First-principles data

According to r²SCAN, ordered Al0.75Ga0.25Sb0.25As0.75 in R3m (remark: doubtful: it includes the strain energy of another functional's geometry) has an E_mix (ref. Al4SbAs3 and Ga4SbAs3, both P-43m) of 2.179 meV atom⁻¹.